- Rb3Cd2Cl7 (I4/mmm, #139): r2SCAN+rVV10 bulk modulus B0 29 GPa
- Sr2LuUO6 (Fm-3m, #225): r2SCAN+U conduction-band density-of-states effective mass 13 mₑ, Nc at room temperature 1.2e+21 per cm³, energy offset of the next same-spin conduction band 0.00 eV, density of states effective mass of holes 36 mₑ, valence band effective density of states Nv at room temperature 5.4e+21 per cm³, energy separation to the next valence band of the same spin 1.11 eV